r²SCAN predicts that V₂TaSn (space group Cmcm) ((001)-plane biaxial strain: -2.25%) has a lowest ω_opt(Γ) (< 0 if imaginary) of 87.31 cm⁻¹.

HSE gives VGeSb (space group I4mm) (in the unit cell of VGeAs) a lowest ω_opt(Γ) (< 0 if imaginary) of 211.9 cm⁻¹.

HISS gives Sn₂PbSi₅ (space group P-42m) a lowest ω_opt(Γ) (< 0 if imaginary) of 67.18 cm⁻¹.

SevenNet-0 (machine-learned potential) gives Pd5In2Cu (space group I4/mmm) a lowest ω_opt(Γ) (< 0 if imaginary) of 42.66 cm⁻¹.

GGA-PBEsol gives Nb2Co (space group I4/mcm) a lowest ω_opt(Γ) (< 0 if imaginary) of 139.8 cm⁻¹.

HSE gives SiGe₇ (space group P-4m2) (pressure: 8 GPa) a lowest ω_opt(Γ) (< 0 if imaginary) of 68.70 cm⁻¹.

HSE06+D3(BJ) gives POFCl₂ (space group P2₁/c) (pressure: 8 GPa) a lowest ω_opt(Γ) (< 0 if imaginary) of 70.91 cm⁻¹.

GGA-PBEsol predicts that Sr4MgTe5 (space group I4/mmm) has a lowest ω_opt(Γ) (< 0 if imaginary) of -91.06 cm⁻¹, a mean electronic dielectric constant ε∞ of 6.867 and a n_avg (long-wavelength limit, mean over directions) of 2.621.

GGA-PBEsol gives In₄P₃Sb (space group Amm2) a lowest ω_opt(Γ) (< 0 if imaginary) of 32.61 cm⁻¹, a mean κ_lat (T = 300 K) of 13.45 W/(m·K) and an average lattice thermal conductivity of the isotopically pure crystal at 300 K of 13.50 W/(m·K).

PET-OMAD-S (machine-learned potential) gives titanium monoselenide (space group P6₃/mmc) ([0001] axis strained by +1%, remaining dimensions unchanged) a lowest ω_opt(Γ) (< 0 if imaginary) of 173.4 cm⁻¹.

rVV10 gives ZrCl₃Br (space group Pmn2₁) (in the unit cell of SnCl₃Br) a lowest ω_opt(Γ) (< 0 if imaginary) of 38.70 cm⁻¹.

r²SCAN gives V₃B₄ (space group Immm) (+2% [100] uniaxial strain) a lowest ω_opt(Γ) (< 0 if imaginary) of 244.8 cm⁻¹.